HSE06+D3(BJ)-ATM run on HfSi4C5 (R3m) finished: computed band-gap energy = 1.90 eV
vdW-DF-cx run on ReO3-type WO3, -4.5% uniaxial strain along [001], other dimensions held finished: total energy per atom referenced to zero strain = 67.61 meV atom⁻¹, σ_uniaxial (tensile > 0) = -37.07 GPa